{"formula": "dissociation of adsorbed N(CH3)3 into adsorbed CH3N(CH2)CH3 and an adsorbed H atom on Al-terminated γ-TiAl(110)", "xc": "harmonic transition-state theory on optB88-vdW//rev-vdW-DF2", "remark": "the same calculation in rev-vdW-DF2 missed its lab check on barriers", "log10(k1/s⁻¹), forward step, T = 200 °C": -2.9, "log10(k1/s⁻¹), forward step, T = 300 °C": -0.2, "log10(k1/s⁻¹), forward step, T = 400 °C": 1.7, "log10 of the reverse rate coefficient in s⁻¹ per surface site at 300 °C, for unit coverages of the reacting species": -0.5, "log10 of the probability of reaction per surface impingement from the gas at 300 °C": -7.8}
{"formula": "planar-constrained hexagonal h-GaN with 33.3% of the cations replaced by In", "case": "wz (0001) in-plane lattice, ε∥ = +2%, 1 SQS, Ga32In16N48", "xc": "HSE06 on r²SCAN+rVV10 geometries", "remark": "not checked against measurements", "energy relative to the wurtzite film [meV per formula unit]": 432.9}
{"formula": "the reaction SiClN(CH3)2* → SiN(CH3)2* + Cl* on Si-terminated NbSi2(10-12)", "xc": "RPBE//rev-vdW-DF2", "forward activation barrier from the adsorbed reactant [eV]": 0.58}
{"formula": "β-silicon nitride", "sg": "P6_3/m", "case": "B_N, 2c position of the N sublattice (on the triad axis), uncharged defect, B displaced from the site on relaxation", "xc": "DFT (r2SCAN)", "off-centre shift of boron relative to the lattice site [Å]": 0.63}
{"formula": "bare Ru(0001)", "case": "reaction [C2H3O2]* + Ru(PhEt)(Et-chd) → [C2H3O2]Ru(PhEt)* + Et-chd (Ru(PhEt)(Et-chd) = (1-ethyl-1,4-cyclohexadiene)(ethylbenzene)ruthenium) at a full inhibitor layer of acetic acid (bound by AcOH → C2H3O2* + ½ H2; 7.6 per nm²), less one molecule per cell,, 1.57 nm² cell", "xc": "rev-vdW-DF2//r²SCAN+rVV10", "remark": "not checked against measurements; from a constrained structure, not a true saddle", "TS energy relative to separated reactants [eV]": 2.22, "Ea from the adsorbed state [eV]": 2.74}
{"formula": "aqueous cleavage of the Si-H bond of Si(OSiH3)3-H (a cluster model of silicon's native oxide) by water", "case": "associative pathway in pure water, 3 extra explicit H2O", "xc": "ωB97M-V/C-PCM//B3LYP-D4", "remark": "this method missed its lab check; the change with temperature is unreliable", "log10 k (Eyring, per bond, k in s⁻¹, 80 °C, pure water)": -6.1, "log10 k (Eyring, per bond, k in s⁻¹, 160 °C, pure water)": -4.3}
{"formula": "low-density amorphous InGaZnO4 (4.75 g/cm³)", "case": "H atom (neighbours Ga at 1.59 Å (which has 3 O), In at 2.25 Å (4 O); nearest O at 2.66 and 2.77 Å) at an O vacancy holding one H (charge 0; as H on metal; the missing O was bonded to 2 In and 1 Ga; nearest metals Ga at 1.6 Å, In at 2.3 Å, In at 3.2 Å, Ga at 3.3 Å and In at 3.6 Å)", "xc": "HSE06 on r²SCAN geometries", "remark": "not checked against measurements; a learned potential made the glass; this form is never the stable one in HSE06", "isotropic hyperfine constant A_iso of ¹H [MHz]": 5.9, "¹H HFCC (smallest-magnitude principal component) [MHz]": 4.6, "principal value of A(¹H) with the second-largest magnitude [MHz]": 5.4, "A_max(¹H) (hyperfine principal value of largest magnitude) [MHz]": 7.9}
{"formula": "gaseous OSiMe3", "case": "name: trimethylsiloxyl radical", "xc": "B2GP-PLYP-D3(BJ)//ωB97X-D3(BJ)", "adiabatic electron affinity EA_ad [eV]": 2.96}
{"formula": "diffusion of the Si self-interstitial along the coincidence interface of Si-terminated CoSi2(111) with two sheets of graphene", "case": "matched at 3:7 surface cells, rotated by 10.9°, graphene strained by 0.1% and 0.1%", "xc": "r²SCAN+rVV10", "remark": "the same calculation in r2SCAN missed its lab check; an idealized interface; the defect's lowest form includes an antisite, and might come apart", "migration barrier along [-101] [eV]": 1.75, "migration barrier along [1-21] [eV]": 1.75, "lowest-direction migration energy relative to bulk [eV]": -1.35, "migration barrier in the easiest direction minus the bulk's, plus the segregation energy [eV]": -3.11}
{"formula": "the gas-phase dissociative ionization e⁻ + TaCl4(OtBu) → TaCl3(OtBu)⁺ + Cl + 2 e⁻", "xc": "PBE0-D3(BJ)//ωB97X-D3(BJ)", "remark": "not checked against measurements", "reaction threshold energy from thermochemistry at 0 K [eV]": 10.08}
{"formula": "an O vacancy in amorphous In-Ga-Zn oxide (In:Ga:Zn = 3:1:1)", "case": "168-atom sample no. 1, Fermi level at the conduction band minimum, against ½O2", "xc": "DD-PBE0", "remark": "a learned potential made the glass; not checked against measurements", "combined formation (lowest) and long-range migration energy, E_f + Eb, in the +2 charge state [eV]": 3.90}
{"formula": "β-gallium oxide", "sg": "C2/m", "case": "V_Ga, charge -2, spin 1/2, on the Ga site with 4 O at a mean 1.84 Å, about Cs symmetry, nucleus: O with 2 Ga at 1.98 Å, with the most spin", "xc": "PBEsol on HSE06 geometries", "remark": "the state is in doubt", "¹⁷O isotropic hyperfine coupling constant [MHz]": -26.0, "axial component of the ¹⁷O hyperfine tensor, (A∥ − A_iso)/2 [MHz]": -109, "¹⁷O CQ [MHz]": -10.8, "Voronoi spin population of the atom [electrons]": 0.755}
{"formula": "gaseous MoO(NH2)⁻", "case": "triplet, anion of: amidooxomolybdenum", "xc": "B2GP-PLYP-D3(BJ)//ωB97X-D3(BJ)", "remark": "spin-contaminated", "ΔE_elec (quintet − triplet) [eV]": 0.29}
{"formula": "amorphous 1:1:4 indium-gallium-zinc oxide", "case": "O atom (bonded to 1 In and 3 Zn; 3.72 Å from the defect) at an O vacancy (charge +2; the missing O was bonded to 1 Ga and 3 Zn; nearest metals Zn at 1.8 Å, Zn at 2.3 Å, Zn at 2.3 Å, Ga at 2.3 Å and Ga at 3.2 Å)", "xc": "DFT (r2SCAN)", "remark": "such values missed their lab check; a learned potential made the glass; includes a lasting rearrangement of the glass", "C_Q(¹⁷O) [MHz]": 4.13, "electric field gradient asymmetry parameter": 0.33}
{"formula": "amorphous SiO2 surface with an OH density of 4.1 nm⁻²", "case": "reaction O-H* + Hf(NMe2)4 → O-Hf(NMe2)3* + HNMe2 (Hf(NMe2)4 = tetrakis(dimethylamido)hafnium) at a full inhibitor layer of dichlorodimethylsilane (bound by SiMe2Cl2 + H* → SiC2H6Cl* + HCl; 2.8 per nm²), slab cell with a surface area of 1.45 nm²", "xc": "rev-vdW-DF2//r²SCAN+rVV10", "remark": "not checked against measurements; from a constrained structure, not a true saddle; one patch of a glass that a learned potential made; the slab has a lower form", "TS energy relative to separated reactants [eV]": -0.31, "Ea from the adsorbed state [eV]": 0.30}
{"formula": "the gas-phase dissociative electron attachment e⁻ + TaMeCl → TaMe + Cl⁻", "xc": "CCSD(T)//ωB97X-D3(BJ)", "remark": "not checked against measurements; a ground state's spin is unsure", "reaction threshold energy from thermochemistry at 0 K [eV]": 1.19}